LDA gives Te substituting for P (6-fold site) in SrHfP2 in R3m (1 in 14) a DOS near EF (about ±0.4 eV) of 0.228 states/eV per atom.

HSE06 gives InVTiC in P-3m1 a DOS near EF (about ±0.4 eV) of 0.398 states/eV per atom.

HISS predicts that Ga6Au6Ni2Co in R3 has a DOS near EF (about ±0.4 eV) of 0.327 states/eV per atom.

r²SCAN gives the point defect Cu_Ni in Ga5Ni in I4/mcm (substitution level 1/4) (remark: doubtful) a DOS near EF (about ±0.4 eV) of 0.213 states/eV per atom.

AM05 gives the neutral point defect V_Ga in Al6Ga2Co in P31m (54 atoms per supercell) a DOS near EF (about ±0.4 eV) of 0.353 states/eV per atom.

SOGGA11 gives the neutral point defect V_O in ZnLa2O2 in I4/mmm (25 atoms per supercell) a DOS near EF (about ±0.4 eV) of 0.633 states/eV per atom.

r²SCAN+rVV10 predicts that InSe in Pmmn has a DOS near EF (about ±0.4 eV) of 0.138 states/eV per atom.

HSE06 predicts that the neutral point defect Bi_Ca (site 2 of 2) in BiSnCa2O6 in R3 (30 atoms per supercell) has a DOS near EF (about ±0.4 eV) of 0.026 states/eV per atom.

PBEsol gives the neutral point defect V_Co in Ni6CoMn in C2/m (32 atoms per supercell) a DOS near EF (about ±0.4 eV) of 1.358 states/eV per atom, a spin polarization around the Fermi energy of -36.02 %, a M_tot per cell of 32.27 μ_B and a max. atomic spin moment ms of 3.100 μ_B.

LDA gives Ag3O in P-31m a DOS near EF (about ±0.4 eV) of 0.224 states/eV per atom.

HSE06 predicts that the point defect S_Se (site 1 of 3) in Sn5TeSe5 in P-1 (substitution level 1/15) (remark: doubtful: the cells may differ in a second way, such as a distortion that only some of them made, so their differences needn't come from the stated change) has a DOS near EF (about ±0.4 eV) of 0.216 states/eV per atom.

OFR2 predicts that V2W2S7Se in P3m1 has a DOS near EF (about ±0.4 eV) of 0.179 states/eV per atom, a spin polarization around the Fermi energy of -42.57 % and a max. atomic spin moment ms of 0.934 μ_B.

optB88-vdW gives Al11MnLa in P-1 a DOS near EF (about ±0.4 eV) of 0.478 states/eV per atom.

HISS gives the neutral point defect Ag_Pd in Ag3Pd in Pmmn (32 atoms per supercell) a DOS near EF (about ±0.4 eV) of 0.209 states/eV per atom.

HSE06 predicts that the neutral point defect V_Mo in MoNbTa4C3 in P3m1 (36 atoms per supercell) has a DOS near EF (about ±0.4 eV) of 0.261 states/eV per atom.

HSEsol gives Ba2AuAg3Sn4 in P-4m2 a DOS near EF (about ±0.4 eV) of 0.403 states/eV per atom.

SCAN+rVV10 predicts that AlRhLi2 in F-43m has a DOS near EF (about ±0.4 eV) of 0.280 states/eV per atom.

MVS gives GaRhZr in Amm2 a DOS near EF (about ±0.4 eV) of 0.682 states/eV per atom.

r²SCAN+SOC gives Mo substituting for Ti (5-fold site) in Ti4N3 in Cmmm (1 in 16) a DOS near EF (about ±0.4 eV) of 0.482 states/eV per atom.

HISS predicts that the neutral point defect Ga_N (next to 1 Ga) in GaInCa2N2 in P4mm (24 atoms per supercell) has a DOS near EF (about ±0.4 eV) of 0.161 states/eV per atom.

r²SCAN gives the point defect Cd_In (next to 4 In and 2 Se) in In2Se in C2/m (substitution level 1/16) a DOS near EF (about ±0.4 eV) of 0.201 states/eV per atom.

HISS predicts that the neutral point defect Nb_In in InV4Nb in F-43m (24 atoms per supercell) has a DOS near EF (about ±0.4 eV) of 0.773 states/eV per atom.

r²SCAN gives a neutral Mg vacancy in SrMgGaGe2 in I-4m2 (25-atom cell) a DOS near EF (about ±0.4 eV) of 0.348 states/eV per atom.

rSCAN predicts that PtSSe in P-3m1 has a DOS near EF (about ±0.4 eV) of 0.116 states/eV per atom.